Simulation summary

At the rev-vdW-DF2 level, GaBrCl (space group C2/m) shows a net magnetic moment μ of 0.00 μ_B/atom.
According to r²SCAN+U, perovskite InCrO₃ has a net magnetic moment μ of 0.00 μ_B/atom.
According to r2SCAN meta-GGA, SbO(AsO₄) (space group P4₁2₁2) has a net magnetic moment μ of 0.00 μ_B/atom.
According to r2SCAN meta-GGA, Mn₁₂P₂₃S (space group P1) (remark: the magnetic order is undecided) has a net magnetic moment μ of 0.01 μ_B/atom.